Simulation summary

[HSE] Ba3CaMg [Cmcm], point defect Ba_{Ca}^×, 30-atom simulation cell: near-Fermi-level density of states (DOS, window half-width ≈ 0.4 eV) = 1.172 states/eV per atom